First-principles data

Calculations on Cu2AgInTiSe4 (P-42m) with WC (remark: doubtful: it includes the strain energy of another functional's geometry) yield an Ag3InTiSe4–Cu3InTiSe4 mixing energy (P-43m endmembers as reference) of -21.63 meV per atom.